- bare GaAs (110) substrate, surface Ga atom (bonded to 3 As, and to N of the adsorbate; 0.2 Å below the adsorbate-free surface's top heavy atom) beside intact adsorbed SiMe3(NHSiMe3), coverage 0.74 per nm²: HSE06 ΔSCF on r²SCAN+rVV10 geometries (remark: its lab check passed, but had no case like this) binding energy offset of the gallium 2p3/2 photoemission peak from the substrate's own peak 0.21 eV